DFT results

crystal, space group, system, functional, remark, electron affinity [eV], experiment
AsSbSe₂Te, R3m, "ultrathin sheet, 1-layer", PBE+D3(BJ), doubtful, 4.61, -
thenardite (sodium sulphate), Fddd, "(010) facet, 9.8 Å thick", PBEsol, -, 2.11, -
BrC₂Y₃(112̄0) surface, P3̄m1, 7.2 Å thick, HSE06@PBE, -, 1.85, -
AlGaSeTe, -, ultrathin sheet, PBE0@PBE, doubtful, 3.10, -
AsGaInP(112̄0) surface, P3m1, 8.3 Å thick, PBEsol, -, 3.95, -
GeSiSn(100) surface, C2/m, "hydrogen-terminated film, 12.4 Å thick", r2SCAN, -, 3.84, -
ilmenite cadmium metastannate(0001) surface, R3̄, 19.7 Å thick, PBE, -, 4.63, -
S₂SeTeZr₂, -, ultrathin sheet, PBEsol, -, 5.16, -
Ga2PSb, R3m, "(11-20) surface, 8.1 Å film", PBEsol, -, 3.93, -
argutite (germania), -, "(100) facet, 11.1 Å thick", PBE+D3, -, 6.24, -
AlAsGa₂Sb₂(112̄0) surface, P3m1, 6.4 Å thick, HSE06, -, 4.54, -
Al₂AsInP₂(100) surface, Imm2, 6.0 Å thick, PBE+D3(BJ), -, 4.90, -
CdHgTe₃Zn(010) surface, Imm2, 4.5 Å thick, PBE, -, 3.54, -
ZrO₂ (zirconium dioxide), Pca2₁, "(100) facet, 7.9 Å thick", HSE06@PBE, -, 3.05, ZrO2 (phase not stated): electron affinity = 2.4 eV
Al₂As₅Ga₃(100) surface, Imm2, 4.1 Å thick, PBE, -, 3.63, -
GaO₄TlZn(112̄0) surface, R3m, 5.1 Å thick, PBE+D3(BJ), -, 5.19, -
GeSn(110) surface, F4̄3m, "hydrogen-terminated film, 11.0 Å thick", PW91, -, 4.24, -
C (carbon), -, "Si_C in a sheet, 1 of 32 replaced", BLYP, doubtful, 3.95, -
Ta₂O₅ (tantala), Pmmn, "(010) facet, 13.1 Å thick", HSE06@PBE, -, 3.99, Ta2O5 (phase not stated): electron affinity = 3.3 eV
tetragonal silicon disulfide(110) surface, -, 11.7 Å thick, PBEsol, -, 4.34, -
Cl₂HfN₂Zr, R3m, "ultrathin sheet, 1-layer", PBE+D3(BJ), -, 4.56, -
MgAl₂H₈ (magnesium aluminum hydride), P3̄m1, "ultrathin sheet, 1-layer", LDA, -, 3.45, -
HfSn2S4Se2, -, sheet, PBE, doubtful, 5.69, -
PbHfO3, Pnma, "(001) surface, 11.6 Å film", PBEsol, -, 3.30, -
Tl3AsSe3, R3m, "(11-20) surface, 9.7 Å film", PBEsol, -, 3.63, -
ZnSiN₂ (zinc silicon nitride), R3m, "(112̄0) facet, 9.2 Å thick", HSE06@PBE, -, 3.82, -
GaS (gallium(II) sulfide), -, ultrathin sheet, PBE, -, 3.82, -
GeN₂OSi(010) surface, Cc, 11.4 Å thick, PBE, -, 4.24, -
SSe₂TeZn₄(100) surface, I4̄2m, 5.7 Å thick, PBEsol, -, 3.68, -
Al₆C₃S₂Se(101̄0) surface, P31m, 5.2 Å thick, HSEsol, -, 3.44, -
2H-WSSe, P63mc, "sheet, 2 layers", PBE+D3(BJ), doubtful, 4.67, -
HfMoN₂O₂(110) surface, C2/m, 7.5 Å thick, r2SCAN, -, 4.78, -